DFT results

[PBEsol ΔSCF on r²SCAN+rVV10 geometries] hydroxylated monoclinic HfO2(-111), with 2.3 terminal OH and 2.3 bridging OH per nm², O atom (in C9H24HfN3O3; bonded to O and C, and to Hf of the surface) of the adsorbed product of the step O-Hf(NEtMe)3* + O3 → O-Hf(NEtMe)2(NMeCHMe-OOOH)* (earlier: Hf(NEtMe)4 binds at O-H and loses NEtMe as HNEtMe), coverage 0.76 per nm² (remark: its lab check passed, but had no case like this; the product may have lower forms; less sure, as electrons probably drifted into a level that the hole pulls down): O 1s BE (vs. E_vac of the adsorbate-free surface, one-point calibration to experiment) = 538.28 eV, E_B(O 1s) − E_B(substrate O 1s) = 2.93 eV
[r²SCAN ΔSCF on r²SCAN+rVV10 geometries] amorphous SiO2 with 4.1 OH per nm², O atom (in CO2; bonded to C) of reacted CO2 (inserted into a surface Si-O bond), coverage 0.69 per nm² (remark: its lab check passed, but had no case like this; one small patch, and a learned potential made the glass; the surface is metastable, as it has a lower form; other products may be lower): O 1s BE (vs. E_vac of the adsorbate-free surface, one-point calibration to experiment) = 538.43 eV, E_B(O 1s) − E_B(substrate O 1s) = 0.22 eV, initial-state component of the O 1s binding energy shift with respect to the substrate line = 0.10 eV, relaxation contribution to the O 1s chemical shift with respect to the substrate peak = 0.12 eV
[PBEsol ΔSCF on r²SCAN+rVV10 geometries] amorphous Al2O3 with 7.2 F per nm², surface O atom (bonded to Al, and to Ta of the adsorbate; 0.5 Å above the adsorbate-free surface's top heavy atom) beside intact adsorbed TaCl5, coverage 0.90 per nm² (remark: its lab check passed, but had no case like this; one small patch, and a learned potential made the glass; the surface is metastable, as it has a lower form; a bond of the surface opens): O 1s BE (vs. E_vac of the adsorbate-free surface, one-point calibration to experiment) = 537.40 eV, E_B(O 1s) − E_B(substrate O 1s) = -0.34 eV